cubic TaRhSn (F4̄3m) was studied in DFT (r2SCAN), where its Pugh ratio (K/G) equals 2.37, its longitudinal elastic wave velocity (vl) equals 4.96 km s⁻¹, its transverse speed of sound equals 2.58 km s⁻¹, its average sound velocity equals 2.89 km s⁻¹, its Debye temp. equals 320 K and its amorphous limit of the lattice thermal conductivity equals 0.78 W/(m·K). triclinic PbCuAsO₄ (P1̄) was studied in r²SCAN with spin–orbit coupling, where its valence-band spin splitting equals 0.00 meV, its VB spin-splitting coefficient α equals 0.00 eV Å, its spin splitting of the conduction band equals 0.00 meV and its conduction band spin splitting parameter αc equals 0.00 eV Å. Within r²SCAN+rVV10, hexagonal Cr₂(NH₃)₆(NH₂)₃I₃ (P6₃/mmc) is found to have a ⟨q_Bader⟩(Cr) of 1.73 e, a ⟨q_Bader⟩(N) of -1.22 e, a ⟨q_Bader⟩(H) of 0.41 e and a ⟨q_Bader⟩(I) of -0.72 e. monoclinic C₆H₁₄CuO₈ (P2₁/c) was studied in hybrid DFT (HSE06), where its theoretical Eg^dir equals 4.40 eV.